Compound	Theory	Remark	log10 of the forward rate coefficient in s⁻¹ at 200 °C	log10 of the forward rate coefficient in s⁻¹ at 300 °C	log10 of the forward rate coefficient in s⁻¹ at 400 °C	log10 of the reverse reaction rate per site in s⁻¹ at unit coverages and 300 °C	log10 of the reactive sticking coefficient at 300 °C
the reaction cyclo[C(CH2)CHCHCHCH]* → cyclo[C(CH)CHCHCHCH]* + H* on Ir(100)	harmonic transition-state theory on r²SCAN+rVV10//rev-vdW-DF2	the same calculation in rev-vdW-DF2 missed its lab check on barriers	6.3	7.4	8.3	6.5	0.0